rVV10 run on S5 Se1 Ti3 in R3, on the lattice of Zr3SeS5 finished: min. optical phonon freq. at Γ (imag. as negative) = -92.27 1/cm
PET-OMat-S (machine-learned potential) run on VCoSi in F-43m, +2.4% biaxial strain in the (001) plane, other dimensions held finished: min. optical phonon freq. at Γ (imag. as negative) = 265.7 1/cm
DFT-PBEsol run on Al1 As4 Ga2 In1 in R3m finished: min. optical phonon freq. at Γ (imag. as negative) = 40.65 1/cm
DFT-HSE06 run on C1 Ga1 Mn2 in C2/m (remark: doubtful) finished: min. optical phonon freq. at Γ (imag. as negative) = 104.9 1/cm
DFT (LDA) run on LiZnN in F-43m finished: min. optical phonon freq. at Γ (imag. as negative) = 349.9 1/cm
DFT-r2SCAN run on Ir2 Nb1 Zr2 in Immm, on the lattice of Zr2NbCo2 finished: min. optical phonon freq. at Γ (imag. as negative) = 44.50 1/cm
PET-OMAD-S (machine-learned potential) run on ordered In2S2.5Te0.5 in C2/m finished: min. optical phonon freq. at Γ (imag. as negative) = -53.95 1/cm
SevenNet-0 (machine-learned potential) run on Ga1 La1 Mn1 in P4/nmm (remark: not the ground state) finished: min. optical phonon freq. at Γ (imag. as negative) = 49.93 1/cm
DFT-PBEsol run on Cu2 Si1 Ti1 in P4/mmm finished: min. optical phonon freq. at Γ (imag. as negative) = 128.6 1/cm
HSE12s run on MgZrZn in P4/nmm, +1.2% biaxial strain in the (001) plane finished: min. optical phonon freq. at Γ (imag. as negative) = 85.28 1/cm
DFT-PBEsol run on cooperite (platinum monosulfide), +0.75% shear strain between [110] and [001] finished: min. optical phonon freq. at Γ (imag. as negative) = 107.8 1/cm
PET-OMAD-S (machine-learned potential) run on Ir1 Mg1 Ti2 in Fm-3m finished: min. optical phonon freq. at Γ (imag. as negative) = 124.3 1/cm
GFN1-xTB (tight binding) run on Mo3 S1 Se7 W1 in P3m1, at 6 GPa finished: min. optical phonon freq. at Γ (imag. as negative) = 25.61 1/cm
DFT-r2SCAN run on Ag3 Rb1 Te2 in P-3m1 finished: min. optical phonon freq. at Γ (imag. as negative) = 34.05 1/cm, mean electronic dielectric constant ε_∞ = 5.113, directionally averaged long-wavelength refractive index = 2.261, linear birefringence (e-ray index minus o-ray index) = -0.143
DFT (LDA) run on Pt5Sn in P-62m finished: min. optical phonon freq. at Γ (imag. as negative) = 47.39 1/cm
DFT-PBEsol run on Mg2Mn2SeTe3 in P-4m2, on the lattice of Mg2Zn2SeTe3 finished: min. optical phonon freq. at Γ (imag. as negative) = 30.08 1/cm
GFN1-xTB (tight binding) run on ordered Sn0.25Si0.375Ge0.375 in Pm, -1% uniaxial strain along [001] finished: min. optical phonon freq. at Γ (imag. as negative) = 30.34 1/cm
DFT-PBEsol run on Mo1 N4 Ti2 Zr1 in P-6m2 finished: min. optical phonon freq. at Γ (imag. as negative) = 120.7 1/cm
DFT-PBEsol run on Al1 Zn2 in C2/m, on the lattice of Au2Al finished: min. optical phonon freq. at Γ (imag. as negative) = 49.15 1/cm
DFT-HSE06 run on In1 Ir2 Si1 Sr2 in P4mm finished: min. optical phonon freq. at Γ (imag. as negative) = 92.00 1/cm
DFT-HSE06 run on Ga2 Ir2 Mg1 Y1 in P-3m1, +2% biaxial strain in the (0001) plane finished: min. optical phonon freq. at Γ (imag. as negative) = 72.60 1/cm
CHGNet 0.3.0 (machine-learned potential) run on Al4 As1 B2 P5 in P3m1 finished: min. optical phonon freq. at Γ (imag. as negative) = 22.29 1/cm
DFT-HSE06 run on Pd1 Pt1 Sc1 Zn1 in F-43m finished: min. optical phonon freq. at Γ (imag. as negative) = 97.29 1/cm
r2SCAN+D3(BJ) run on CH5NO2 in Pc finished: min. optical phonon freq. at Γ (imag. as negative) = 57.69 1/cm